According to GW (G₀W₀@PBE), Hf3Pb2CaO9 (Cmmm, orthorhombic) (pressurized to 3 GPa) has a calculated electronic band gap of 3.48 eV. At the r²SCAN level, CuHfZr (P4/nmm, tetragonal) shows an average volume per atom of 18.9 A^3/atom. According to GGA-PBEsol, Eu2CuAu3Sn4 (C222) (on the lattice of Eu2CuAu3Ge4) has a net spin moment of 1.36 Bohr magnetons per atom. At the CHGNet 0.3.0 (machine-learned potential) level, NbHfF6 (Fm-3m, cubic) shows an average volume per atom of 19.1 A^3/atom. According to r²SCAN, Y4SiGeS2 (Cmmm) has a ρ_calc of 4.644 g/cm3, an average nearest-neighbor distance of 2.848 Å, a lattice parameter a of 8.081 Å, a length of lattice vector b of 11.40 Å, a lattice constant c of 4.040 Å and an average distance from the S site to its 6 nearest neighbors of 2.855 Å. According to GGA-PBEsol, Cd3Mg2Se3Te2 (R3m, rhombohedral) has an average volume per atom of 29.8 A^3/atom. At the optB88-vdW level, InSn2Te4 (P2/m, monoclinic) (remark: doubtful: it includes the strain energy of another functional's geometry) shows an E_form of -0.18 eV per atom. According to rVV10, C18H10Cl2O2S2 (P-1, triclinic) (pressurized to 1 GPa) (remark: doubtful) has a hole effective mass (harmonic mean over directions) of 4.139 mₑ. At the SevenNet-l3i5 (machine-learned potential) level, InPd2Sr (Pmmn, orthorhombic) shows an arithmetic mean of the Voigt and Reuss shear moduli of 16.52 GPa, a VRH-averaged elastic modulus E of 44.23 GPa, a relative energy vs. the P63/mmc polymorph of -4.19 meV/atom, a ν (Hill average) of 0.339, a speed of sound (longitudinal, polycrystalline) of 3.070 km/s and a polycrystalline transverse sound velocity of 1.515 km/s. At the GGA-PBEsol level, Zn2Hg3S5 (R3m, rhombohedral) shows an E_form of -0.39 eV per atom. At the GGA-PBEsol level, Sr3BaO3 (Imm2, orthorhombic) (ε_biax = -1% in the (001) plane) shows a calculated lowest direct band-gap energy E_dir of 0.311 eV. At the r²SCAN level, HfZrN2 (P-6m2) shows a calculated electronic band gap of 0.00 eV. According to GGA-PBEsol, Mo4V9 (R-3m, rhombohedral) has a ρ_calc of 7.768 g/cm3, an average nearest-neighbor distance of 2.488 Å, a lattice parameter a of 4.881 Å, a lattice constant c of 26.18 Å and an average Mo-site bond length (first coordination sphere) of 2.879 Å. According to MACE-MPA-0 (machine-learned potential), NiSiP2 (P-4m2, tetragonal) (ε_biax = +0.5% in the (001) plane) has an average volume per atom of 16.9 A^3/atom. At the r²SCAN level, Co3Ta (I4/mmm, tetragonal) shows a density of electronic states g(E) within roughly 0.2 eV on either side of the Fermi level of 1.029 states/eV per atom and a relative energy vs. the R-3m polymorph of 61.84 meV/atom. According to r2SCAN-L, CdGeP2 (Cm) has a density of electronic states g(E) within roughly 0.4 eV on either side of the Fermi level of 0.240 states/eV per atom.